Within HISS, a V_O complex with 2 N replacing 2 neighboring O, near the a-SiO₂/a-InGaZnO₄ interface (depth in a-InGaZnO₄ = 1.2 Å, relative to interface 2) (remark: one site in one model; the same calculation in HSE06 missed its lab check) is found to have a (+1/0) charge transition level above the VBM of amorphous InGaZnO₄ of 1.49 eV. an O vacancy with added 2 H near the interface of amorphous HfO2 on amorphous InGaZnO4 (0.8 Å into the amorphous InGaZnO4 from interface 1) was studied in TASK (remark: one site in one model; the glass itself may hold the carrier; the passivant doesn't stay bonded at the defect; includes a wider rearrangement of the stack; the same calculation in HSE06 missed its lab check), where its (+4/+2) charge transition level above the VBM of amorphous InGaZnO₄ equals 2.14 eV. Within TASK, N_O near the a-Al₂O₃/a-InGaZnO₄ interface (depth in a-InGaZnO₄ = 2.5 Å, relative to interface 1) (remark: one site in one model; includes a wider rearrangement of the stack; its depth differs with its charge; the same calculation in HSE06 missed its lab check) is found to have a (+3/+1) charge transition level above the VBM of amorphous InGaZnO₄ of 1.03 eV.